HSE06 gives the Hf–vacancy complex (Hf_Si–V_O) in α-quartz silica (total magnetization (μB): 0 for q = 0, 1 for q = -1) (remark: the same atoms are lower as another defect; such values missed their lab check) a relaxation energy (charge 0, from the geometry of charge -1) of 1.05 eV, a Huang Rhys factor (charge 0, from the geometry of charge -1) of 24, an effective phonon energy (charge 0, along the 0/-1 configuration coordinate) of 34 meV, a relaxation energy (charge -1, from the geometry of charge 0) of 1.02 eV, a Huang Rhys factor (charge -1, from the geometry of charge 0) of 22 and an effective phonon energy (charge -1, along the 0/-1 configuration coordinate) of 35 meV. r²SCAN gives Ga-site Ru (Ru_Ga) in gallium nitride (total magnetization (μB): 0 for q = +1, 1 for q = 0) (remark: such values missed their lab check) a relaxation energy (charge +1, from the geometry of charge 0) of 0.59 eV, a Huang Rhys factor (charge +1, from the geometry of charge 0) of 12, an effective phonon energy (charge +1, along the +1/0 configuration coordinate) of 41 meV, a relaxation energy (charge 0, from the geometry of charge +1) of 0.55 eV, a Huang Rhys factor (charge 0, from the geometry of charge +1) of 12 and an effective phonon energy (charge 0, along the +1/0 configuration coordinate) of 40 meV. HISS gives Hf-site Ta (Ta_Hf) in ferroelectric orthorhombic hafnium oxide (total magnetization (μB): 0 for q = -3, 1 for q = -4) (remark: such values missed their lab check) a relaxation energy (charge -3, from the geometry of charge -4) of 1.33 eV, a Huang Rhys factor (charge -3, from the geometry of charge -4) of 62, an effective phonon energy (charge -3, along the -3/-4 configuration coordinate) of 18 meV, a relaxation energy (charge -4, from the geometry of charge -3) of 1.01 eV, a Huang Rhys factor (charge -4, from the geometry of charge -3) of 53 and an effective phonon energy (charge -4, along the -3/-4 configuration coordinate) of 14 meV. DD-r²SCAN predicts that Al-site Sb (Sb_Al) in sapphire (alumina) (total magnetization (μB): 0 for q = +2, 1 for q = +1) (remark: one charge is never the lowest (negative U); such values missed their lab check) has a relaxation energy (charge +2, from the geometry of charge +1) of 2.04 eV, a Huang Rhys factor (charge +2, from the geometry of charge +1) of 35, an effective phonon energy (charge +2, along the +2/+1 configuration coordinate) of 52 meV, a relaxation energy (charge +1, from the geometry of charge +2) of 2.18 eV, a Huang Rhys factor (charge +1, from the geometry of charge +2) of 37 and an effective phonon energy (charge +1, along the +2/+1 configuration coordinate) of 53 meV. HSE06 predicts that N-site C (C_N) in aluminum nitride (total magnetization (μB): 0 for q = +3, 1 for q = +2) (remark: one charge is never the lowest (negative U); the spin is unsure; such values missed their lab check) has a relaxation energy (charge +3, from the geometry of charge +2) of 1.27 eV, a Huang Rhys factor (charge +3, from the geometry of charge +2) of 25, an effective phonon energy (charge +3, along the +3/+2 configuration coordinate) of 45 meV, a relaxation energy (charge +2, from the geometry of charge +3) of 1.42 eV, a Huang Rhys factor (charge +2, from the geometry of charge +3) of 28 and an effective phonon energy (charge +2, along the +3/+2 configuration coordinate) of 47 meV. HISS gives interstitial O in bixbyite In2O3 (space group Ia-3) (net spin 0 μB at charge +2 and 1 μB at charge +1, in a metastable form at charge +2) (remark: a lower electronic state was found; from an extrapolated curve; such values missed their lab check) a relaxation energy (charge +1, from the geometry of charge +2) of 4.56 eV. r²SCAN gives B on Si's site next to a vacancy of C in 4H-SiC (space group P63mc) (on the hexagonal site of C and the quasi-cubic site of Si, net spin 0 μB at charge +1 and 1 μB at charge 0, in a metastable form at charge +1) (remark: such values missed their lab check) a relaxation energy (charge +1, from the geometry of charge 0) of 0.48 eV, a Huang Rhys factor (charge +1, from the geometry of charge 0) of 10, an effective phonon energy (charge +1, along the +1/0 configuration coordinate) of 40 meV, a relaxation energy (charge 0, from the geometry of charge +1) of 0.42 eV, a Huang Rhys factor (charge 0, from the geometry of charge +1) of 9.1 and an effective phonon energy (charge 0, along the +1/0 configuration coordinate) of 39 meV. HISS gives Li on Ga's site in beta-Ga2O3 (space group C2/m) (on the Ga site with 4 O neighbours at a mean 1.84 Å, net spin 2 μB at charge 0 and 1 μB at charge -1) (remark: such values missed their lab check) a relaxation energy (charge 0, from the geometry of charge -1) of 1.36 eV, a Huang Rhys factor (charge 0, from the geometry of charge -1) of 32, an effective phonon energy (charge 0, along the 0/-1 configuration coordinate) of 37 meV, a relaxation energy (charge -1, from the geometry of charge 0) of 1.48 eV, a Huang Rhys factor (charge -1, from the geometry of charge 0) of 31 and an effective phonon energy (charge -1, along the 0/-1 configuration coordinate) of 43 meV. HSE06 predicts that Ni on C's site in C (space group Fd-3m) (net spin 0 μB at charge +2 and 1 μB at charge +1) (remark: such values missed their lab check) has a relaxation energy (charge +2, from the geometry of charge +1) of 0.25 eV, a Huang Rhys factor (charge +2, from the geometry of charge +1) of 5.6, an effective phonon energy (charge +2, along the +2/+1 configuration coordinate) of 44 meV, a relaxation energy (charge +1, from the geometry of charge +2) of 0.24 eV, a Huang Rhys factor (charge +1, from the geometry of charge +2) of 5.4 and an effective phonon energy (charge +1, along the +2/+1 configuration coordinate) of 44 meV. DD-r²SCAN predicts that an Au interstitial (Au_i) in silicon (total magnetization (μB): 0 for q = +1, 1 for q = 0) (remark: one charge is never the lowest (negative U); from an extrapolated curve; such values missed their lab check) has a relaxation energy (charge 0, from the geometry of charge +1) of 0.14 eV. r²SCAN predicts that N-site C (C_N) in beta-silicon nitride (N site with Si coordination number 3 and average bond distance 1.73 Å, supercell moment 0 μB for charge +1, 1 μB for charge 0) (remark: a lower electronic state was found; such values missed their lab check) has a relaxation energy (charge +1, from the geometry of charge 0) of 0.77 eV and a relaxation energy (charge 0, from the geometry of charge +1) of 3.37 eV. HISS predicts that the Sb–vacancy complex (Sb_Ge–V_Ge) in germanium (total magnetization (μB): 1 for q = -2, 0 for q = -3) (remark: such values missed their lab check) has a relaxation energy (charge -2, from the geometry of charge -3) of 0.09 eV, a Huang Rhys factor (charge -2, from the geometry of charge -3) of 7.9, an effective phonon energy (charge -2, along the -2/-3 configuration coordinate) of 11 meV, a relaxation energy (charge -3, from the geometry of charge -2) of 0.12 eV, a Huang Rhys factor (charge -3, from the geometry of charge -2) of 9.9 and an effective phonon energy (charge -3, along the -2/-3 configuration coordinate) of 12 meV. DD-r²SCAN predicts that a vacancy of Si in HfSiO4 (space group I41/amd) (net spin 1 μB at charge -3 and 0 μB at charge -4, in a metastable form at charge -3) (remark: one charge is never the lowest (negative U); an unsure charge correction; such values missed their lab check) has a relaxation energy (charge -3, from the geometry of charge -4) of 1.21 eV, a Huang Rhys factor (charge -3, from the geometry of charge -4) of 35, an effective phonon energy (charge -3, along the -3/-4 configuration coordinate) of 28 meV, a relaxation energy (charge -4, from the geometry of charge -3) of 1.54 eV, a Huang Rhys factor (charge -4, from the geometry of charge -3) of 42 and an effective phonon energy (charge -4, along the -3/-4 configuration coordinate) of 32 meV. r²SCAN gives Fe on Ga's site in InGaZnO4 (space group P2/m) (with its cations ordered, net spin 4 μB at charge +1 and 5 μB at charge 0) (remark: from an extrapolated curve; such values missed their lab check) a relaxation energy (charge +1, from the geometry of charge 0) of 0.78 eV and a Huang Rhys factor (charge +1, from the geometry of charge 0) of 16. DD-r²SCAN predicts that Zr-site Si (Si_Zr) in baddeleyite (zirconia) (total magnetization (μB): 1 for q = -1, 0 for q = -2) (remark: a lower electronic state was found; such values missed their lab check) has a relaxation energy (charge -1, from the geometry of charge -2) of 1.22 eV, a Huang Rhys factor (charge -1, from the geometry of charge -2) of 21, an effective phonon energy (charge -1, along the -1/-2 configuration coordinate) of 53 meV, a relaxation energy (charge -2, from the geometry of charge -1) of 0.94 eV, a Huang Rhys factor (charge -2, from the geometry of charge -1) of 18 and an effective phonon energy (charge -2, along the -1/-2 configuration coordinate) of 46 meV. HISS gives La-site Al (Al_La) in hexagonal lanthanum oxide (total magnetization (μB): 1 for q = +1, 0 for q = 0) (remark: such values missed their lab check) a relaxation energy (charge +1, from the geometry of charge 0) of 1.16 eV, a Huang Rhys factor (charge +1, from the geometry of charge 0) of 42, an effective phonon energy (charge +1, along the +1/0 configuration coordinate) of 23 meV, a relaxation energy (charge 0, from the geometry of charge +1) of 1.27 eV, a Huang Rhys factor (charge 0, from the geometry of charge +1) of 42 and an effective phonon energy (charge 0, along the +1/0 configuration coordinate) of 26 meV.